DFT results

Formula; Space group; System; Theory; Remark; Net moment [μB/atom]
CrAu4; #87; -1% uniaxial strain along [100]; PBEsol; -; 0.76
La3RuAl2O9; Cmmm; -; HSE06; -; 0.04
Fe2Cu2InAl; #187; at 10 GPa; WC; -; 0.67
IrCo; #166; +2.4% uniaxial strain along [0001]; PBEsol; -; 0.00
HfZr2Cr; #47; -3% biaxial strain in the (010) plane, other dimensions held; PBEsol; -; 0.45
MnP-type FeP; Pnma; -; rSCAN; -; 0.00
Bi2FeAlO6; R3; +1% uniaxial strain along [0001]; PW91; -; 0.50
Fe3CdSn; #160; -1.5% biaxial strain in the (0001) plane; PBE; -; 1.27
NaCo2BiO6; #99; -; r2SCAN; -; 0.00
B2 PdMn; Pm-3m; -; PBE; not the ground state; 2.24
brucite-type H2NiO2; -; -0.75% biaxial strain in the (0001) plane; r²SCAN+rVV10; -; 0.40
Cu5FeSe6; #156; -3% biaxial strain in the (0001) plane; PBEsol; -; 0.00